First-principles data

crystal & symmetry & case & theory & lattice thermal conductivity within one 100 nm grain (a) [W/(m K)] & lattice thermal conductivity within one 100 nm grain (b) [W/(m K)] & lattice thermal conductivity within one 100 nm grain (c) [W/(m K)] \\
\hline
Ho2O2Se & P-3m1 & at 600 K & r2SCAN meta-GGA & 6.2 & 6.2 & 3.6 \\
CaFeO2 & P-421m, no. 113 & calculated at 600 K & r²SCAN+U & 4.1 & 4.1 & 2.5 \\
HfZr2Se6 & P-3m1 & at 600 K & r²SCAN+rVV10 & 3.6 & 3.6 & 0.41 \\
zinc thiogallate & P-42m, no. 111 & calculated at 600 K & r2SCAN meta-GGA & 4.7 & 4.7 & 3.4 \\
RbNa2AuO2 & Pnnm, no. 58 & calculated at 300 K & r2SCAN meta-GGA & 1.5 & 1.3 & 1.8 \\
ZnInGaTe2Se2 & P1, no. 1 & calculated at 300 K & r²SCAN+rVV10 & 2.2 & 2.4 & 3.0 \\
II-Ni4Nb2O9 & - & calculated at 600 K & r²SCAN+U & 2.5 & 3.0 & 2.3 \\
La3O3S & R-3, no. 148 & calculated at 600 K & r2SCAN meta-GGA & 3.2 & 3.2 & 1.8 \\
osmium trioxide difluoride & P21/c, no. 14 & calculated at 300 K & r²SCAN+rVV10 & 0.68 & 1.6 & 0.75 \\
alpha-sodium aluminate & - & calculated at 300 K & r2SCAN meta-GGA & 22 & 22 & 8.2 \\
MgZn2TeO6 & C2/c, no. 15 & calculated at 300 K & r2SCAN meta-GGA & 4.2 & 5.5 & 7.0 \\
NaPr2OsO6 & P21/c, no. 14 & calculated at 300 K & r2SCAN meta-GGA & 2.6 & 2.6 & 2.3 \\